Simulation summary

ZrO2/SiO2/Si(001), O atom (bonded to 2 Si at 1.61 to 1.65 Å with an angle of 148°; 2.2 Å from the defect's centre; 1.1 Å into the amorphous SiO2 from the Si/SiO2 interface at the channel's upper face) at an O vacancy (charge 0; 0.1 Å into the amorphous SiO2 from the Si/SiO2 interface at the channel's upper face) in a stack | HSE06 (remark: one small model of the interface) | q_O (IAO, ground state) -0.90 e
(100)-oriented orthorhombic Hf0.5Zr0.5O2 on amorphous SiO2, O atom (bonded to 1 Si at 1.73 Å, 1 Zr at 2.14 Å and 1 Hf at 2.14 Å; 5.4 Å from the defect's centre; 0.3 Å into the amorphous SiO2 from the interface) at interstitial H (charge -1; 0.4 Å into the amorphous SiO2 from the interface) in a stack | HSE06 (remark: one small model of the interface; the alloy is an ordered stand-in) | q_O (IAO, ground state) -0.82 e